[r²SCAN+rVV10] MoO₂(OH) (P1): frequency of the lowest-lying optic mode at the zone centre = 143 cm^-1, maximum phonon frequency ω_max at Γ (with NAC) = 3146 cm^-1
[r2SCAN] LaCoH₆ (R3̄m): magnetic moment per atom = 0.00 μB/atom
[r2SCAN] Na3TaO4 (Pmn21): formation enthalpy = -2.45 eV atom⁻¹
[DD-r²SCANH with spin-orbit coupling] Cs₂AgBiCl₆ double perovskite (Fm3̄m): calculated band gap E_g = 3.31 eV; vs observed: band gap 2.77 eV (elpasolite (double perovskite), powder, indirect)
[PBEsol] NiPtAl₂ (Fm3̄m): line resistivity at 8 nm linewidth and 300 K (square cross-section) = 24.2 micro-ohm cm
[r²SCAN+D4] alpha-LiNbWO₆: density ρ = 6.25 g/cm^3, energy relative to competing phases = 0 meV per atom
[PBEsol] Ti₂TaMo₄ (R3̄m): density ρ = 10.02 g/cm^3, N(E_F) = 1.01 per eV per atom
[r2SCAN] Rb₂Li₂HfSe₄ (P4₂/mcm): formation enthalpy = -1.51 eV atom⁻¹
[PBEsol] LiZnSi (F-43m): formation enthalpy = -0.03 eV atom⁻¹
[r2SCAN] ordered Hf₀.₅Ti₀.₅O₂ (Pnc2) (remark: without LO-TO splitting): top zone-centre optical mode = 809 cm^-1
[HSE06] RbCuZrTe₃ (Cmc2₁): formation enthalpy = -0.97 eV atom⁻¹
[r2SCAN] Ba6CdSn3Nb2O18 (I4/m): formation enthalpy = -2.69 eV atom⁻¹
[r2SCAN] Ba₂Sr₂Ti₃GeO₁₂ (R3̄m): modulus of elasticity in shear = 104 GPa, modulus of elasticity = 256 GPa
[G₀W₀@r²SCAN] Cs₂TeI₂Cl₄ (I4/mmm), start: r²SCAN: smallest direct energy gap from single-shot GW with r²SCAN orbitals and eigenvalues = 3.22 eV, minimum direct gap minus fundamental gap from G0W0 on top of r2SCAN = 0.26 eV
[r2SCAN] MgI₂O₄F₄ (C2/m): formation enthalpy = -1.48 eV atom⁻¹
[PBEsol] LiZnIn (P6̄m2): density ρ = 5.60 g/cm^3, N(E_F) = 0.25 per eV per atom
[PBEsol, for the best-conducting or the mean polarisation] MgPd₂Ga (Fm3̄m), wavelength: 633, thickness: 10 (remark: above a zero of ε1 at 2.60 eV that is too damped to count): ħω_p of the lowest plasmon (most conductive polarisation or polarisation average) = 14.83 eV
[r2SCAN] Rb₂Li₂ZrTe₄ (Ibam): ε_s = 8.6
[r²SCAN+rVV10] MgRhCuSn (F-43m): α_sol (flat surface) = 37 %, negative of the ratio of the real to the imaginary part of the permittivity at 800 nm = 2.72
[r²SCAN+rVV10] ThPaSbTe (F-43m): maximum local magnetic moment = 1.41 μB, μ_0M_s = 0.00 T, magnitude of the spin polarisation P at the Fermi energy = 0.0 %, magnetic energy difference ΔE = E_other − E_FM (lowest-energy other order) = -190.9 meV per magnetic atom
[r2SCAN] LaIrSi-type BaPtAs: density ρ = 8.75 g/cm^3, energy relative to competing phases = -107 meV per atom, atomization energy per atom = 4.69 eV atom⁻¹, N(E_F) = 0.28 per eV per atom
[HSE06] PbSiO4 (I41/amd): calculated band gap E_g = 2.10 eV
[r2SCAN] Th3ScPb3Bi (Pm-3m): atomic volume = 32.9 Å^3/atom
[a calculation of effective masses (r²SCAN on HSE06's structure, without spin-orbit coupling)] Li₅Cd₂O₄ (P2/c) (remark: or more): m_h* along the heaviest direction = 50 m_0
[r2SCAN] CaIrO3-type NaZnF₃: Fröhlich coupling constant for electrons = 3.92, large-polaron binding energy E_p (electrons) = 203.7 meV, ⟨ħω_LO⟩ = 49 meV, clamped-ion dielectric constant ε_∞ for polaron modeling = 2.19, static relative permittivity ε_s entering the polaron model = 7.6
[PBEsol, at 300 K with vibrations] BaTa₂O₆ (Pbam): vibrationally corrected PBEsol equilibrium volume at room temperature = 13.83 Å^3/atom
[G0W0 with spin-orbit coupling] Ga7Si2P7 (Pmm2): calculated band gap E_g = 2.02 eV
[r²SCAN+rVV10] AgAuCl₄ (I4/mcm): density ρ = 5.37 g/cm^3, energy relative to competing phases = 22 meV per atom, atomization energy per atom = 2.59 eV atom⁻¹
[r2SCAN] Sr₃Ir₄Ge₄ (I4̄3m): magnetic moment per atom = 0.00 μB/atom
[r²SCAN+rVV10] SrSnP (P4/nmm): density ρ = 4.65 g/cm^3, energy relative to competing phases = -22 meV per atom, atomization energy per atom = 3.88 eV atom⁻¹, N(E_F) = 0.27 per eV per atom
[HSE06] LiSiBO₄ (I4̄): calculated minimum direct energy gap = 9.06 eV, density ρ = 2.76 g/cm^3, energy relative to competing phases = -2 meV per atom
[r2SCAN] Li₂PdPt (P6̄m2): T_vis (daylight, 10 nm thick film) = 50 %